First-principles data

monoclinic InGaZnO4 (P2/m, no. 10), Al on the Ga site neighboring an O-site vacancy, cation-ordered cell, O site with 1 Ga + 3 In neighbours and average bond length 2.15 Å, M = 0 μB at charge +2, M = 1 μB at charge +1 / HSE06 + one-dimensional multiphonon theory (remark: one charge is never the lowest (negative U); the pair isn't bound at some charges; from an extrapolated curve; such values missed their lab check badly, and real capture can be far faster) / direct MPE electron capture cross section at 150 K (initial charge +2): 1.4e-14 cm²
tetragonal GeO2, Ir on the Ge site, total magnetization (μB): 1 for q = 0, 0 for q = -1 / HSE06 + one-dimensional multiphonon theory (remark: other routes probably dominate; such values missed their lab check badly, and real capture can be far faster) / hole trapping cross-section at 150 K, direct multiphonon mechanism, trap charge -1 before capture: 4e-22 cm² / hole trapping cross-section at 450 K, direct multiphonon mechanism, trap charge -1 before capture: 1.2e-21 cm² / hole trapping coefficient at 300 K via direct multiphonon emission, trap charge state -1 prior to capture: 4.2e-15 cm³/s / thermal activation energy of σp near 300 K, hole capture by the defect in charge state -1: 0.04 eV
wurtzite GaN (P63mc), O on N's site next to interstitial H, net spin 1 μB at charge +1 and 0 μB at charge 0, in a metastable form at charge 0 / HSE06 + one-dimensional multiphonon theory (remark: one charge is never the lowest (negative U); the pair isn't bound at some charges; such values missed their lab check badly, and real capture can be far faster) / direct MPE electron capture cross section at 150 K (initial charge +1): 5.2e-14 cm²